Simulation summary

| compound | system | method | remark | Si-Cl distance at the transition state (a bond that the reaction forms) [Å] | N-H distance at the transition state (a bond that the reaction forms) [Å] | scissile Cl–H bond length in the transition structure [angstrom] | scissile Si–N bond length in the transition structure [angstrom] |
|---|---|---|---|---|---|---|---|
| low-cristobalite SiO2(101) carrying 4.9 single silanol (≡Si–OH) sites per nm² | etch step (*NH)SiF3 + HCl(g) → *NH2 + SiClF3(g) (HCl breaking the last Si-N back bond), 1.63 nm² surface cell | r2SCAN+rVV10 | the reference surface relaxed to a lower form; the saddle covers only a later part of the step | 2.02 | 1.02 | 2.85 | 2.67 |